First-principles data

Ni8Si2B (space group C2/m) by DFT (r2SCAN) => first-neighbor distance r(Ni–B) 1.99 Å, first-neighbor distance r(Ni–Si) 2.24 Å
Cr2Na3SbS6 (space group C2/m) by DFT (r2SCAN) => first-neighbor distance r(Cr–S) 2.46 Å, first-neighbor distance r(Sb–S) 2.70 Å, first-neighbor distance r(Na–S) 2.74 Å
TlV3O12Se2 (space group P63) by DFT (r2SCAN) => first-neighbor distance r(V–O) 1.65 Å, first-neighbor distance r(Se–O) 1.71 Å, first-neighbor distance r(Tl–O) 2.84 Å
Al8FeY2 (space group P4/mmm) by DFT (r2SCAN) => first-neighbor distance r(Fe–Al) 2.48 Å, Al–Al nearest-neighbor distance 2.60 Å, first-neighbor distance r(Y–Al) 2.98 Å
In3Pt2RhY3 (space group P-62m) by DFT (r2SCAN) => first-neighbor distance r(Rh–In) 2.73 Å, first-neighbor distance r(Pt–In) 2.89 Å, first-neighbor distance r(Y–Pt) 3.01 Å
Zr3Sc (space group Pmmn) by DFT (r2SCAN) => first-neighbor distance r(Sc–Zr) 3.17 Å, Zr–Zr nearest-neighbor distance 3.17 Å
AcCsO2 (space group R-3m) by DFT (r2SCAN) => first-neighbor distance r(Ac–O) 2.56 Å, first-neighbor distance r(Cs–O) 3.19 Å
GaPdIrZr (space group F-43m) by DFT (r2SCAN) => first-neighbor distance r(Ir–Ga) 2.76 Å, first-neighbor distance r(Zr–Ir) 2.76 Å, first-neighbor distance r(Zr–Pd) 2.76 Å
VCe2O2Se2 (space group C2/m) by DFT (r2SCAN) => first-neighbor distance r(V–O) 2.08 Å, first-neighbor distance r(Ce–O) 2.29 Å, first-neighbor distance r(V–Se) 2.72 Å
Hf2O9As2 (space group C2/m) by DFT (r2SCAN) => first-neighbor distance r(As–O) 1.65 Å, first-neighbor distance r(Hf–O) 2.00 Å
ScTl (space group P4/mmm) by DFT (r2SCAN) => first-neighbor distance r(Sc–Tl) 3.15 Å
Ir12RhFe3 (space group P4/mmm) by DFT (r2SCAN) => first-neighbor distance r(Fe–Ir) 2.68 Å, Ir–Ir nearest-neighbor distance 2.69 Å, first-neighbor distance r(Rh–Ir) 2.69 Å
Fe2Sc6Si (space group Immm) by DFT (r2SCAN) => Fe–Fe nearest-neighbor distance 2.14 Å, first-neighbor distance r(Sc–Fe) 2.60 Å, first-neighbor distance r(Sc–Si) 2.84 Å
MgTi2MnRh2Al2 (space group P-4m2) by DFT (r2SCAN) => first-neighbor distance r(Ti–Mn) 2.65 Å, first-neighbor distance r(Ti–Rh) 2.65 Å, first-neighbor distance r(Mn–Al) 2.66 Å, first-neighbor distance r(Rh–Al) 2.66 Å, first-neighbor distance r(Mg–Al) 2.70 Å
Mn2Sc3Si3 (space group Cmcm) by DFT (r2SCAN) => first-neighbor distance r(Mn–Si) 2.39 Å, first-neighbor distance r(Sc–Si) 2.78 Å
PtRb2I4Cl2 (space group C2/m) by r²SCAN+rVV10 => first-neighbor distance r(Pt–Cl) 2.35 Å, first-neighbor distance r(Pt–I) 2.69 Å, first-neighbor distance r(Rb–Cl) 3.34 Å
IrV6Sb (space group Pm-3) by DFT (r2SCAN) => V–V nearest-neighbor distance 2.33 Å, first-neighbor distance r(V–Ir) 2.68 Å, first-neighbor distance r(V–Sb) 2.73 Å
Ti2HfSe (space group Cmcm) by DFT (r2SCAN) => first-neighbor distance r(Ti–Se) 2.59 Å, first-neighbor distance r(Hf–Se) 2.76 Å
U2VS6 (space group P21/c) by DFT (r2SCAN) => first-neighbor distance r(V–S) 2.36 Å, first-neighbor distance r(U–S) 2.66 Å
PbCN2 (space group Pnma) by r²SCAN+rVV10 => first-neighbor distance r(C–N) 1.21 Å, first-neighbor distance r(Pb–N) 2.35 Å
SrNa6I8 (space group Fm-3m) by r²SCAN+rVV10 => first-neighbor distance r(Na–I) 3.21 Å, first-neighbor distance r(Sr–I) 3.26 Å
NpLiCsCl6 (space group P-31c) by r²SCAN+U => first-neighbor distance r(Li–Cl) 2.60 Å, first-neighbor distance r(Np–Cl) 2.62 Å, first-neighbor distance r(Cs–Cl) 3.49 Å
SmIrIn2 (space group Cmcm) by DFT (r2SCAN) => first-neighbor distance r(Ir–In) 2.78 Å, first-neighbor distance r(Sm–Ir) 2.98 Å
MnTl2GeCl6 (space group R-3) by r²SCAN+U+rVV10 => first-neighbor distance r(Mn–Cl) 2.51 Å, first-neighbor distance r(Ge–Cl) 2.62 Å, first-neighbor distance r(Tl–Cl) 3.20 Å
MnAgTlCl6 (space group P312) by r²SCAN+U+rVV10 => first-neighbor distance r(Mn–Cl) 2.54 Å, first-neighbor distance r(Tl–Cl) 2.64 Å, first-neighbor distance r(Ag–Cl) 2.66 Å
Al4IrEuSi2 (space group P4/mmm) by DFT (r2SCAN) => Si–Si nearest-neighbor distance 2.34 Å, first-neighbor distance r(Ir–Al) 2.51 Å, first-neighbor distance r(Eu–Si) 3.19 Å
Zr3Rh2 (space group P4/mmm) by DFT (r2SCAN) => first-neighbor distance r(Zr–Rh) 2.81 Å, Zr–Zr nearest-neighbor distance 3.12 Å
Eu2H2ICl (space group P4mm) by DFT (r2SCAN) => first-neighbor distance r(Eu–H) 2.38 Å, first-neighbor distance r(Eu–Cl) 3.02 Å, first-neighbor distance r(Eu–I) 3.36 Å
Mn9Co7 (space group Pm-3m) by DFT (r2SCAN) => first-neighbor distance r(Mn–Co) 2.44 Å, Mn–Mn nearest-neighbor distance 2.53 Å
KFe3(HAsO4)2(AsO4)2 (space group C2/c) by r²SCAN+U => first-neighbor distance r(H–O) 0.98 Å, first-neighbor distance r(As–O) 1.66 Å, first-neighbor distance r(Fe–O) 1.95 Å, first-neighbor distance r(K–O) 2.74 Å
Bi2Sc2K2S (space group I4/mmm) by r²SCAN+rVV10 => first-neighbor distance r(Sc–S) 2.47 Å, first-neighbor distance r(Sc–Bi) 3.17 Å, first-neighbor distance r(K–S) 3.19 Å
Mn2ZnAl (space group P4/mmm) by DFT (r2SCAN) => first-neighbor distance r(Mn–Al) 2.68 Å, first-neighbor distance r(Mn–Zn) 2.68 Å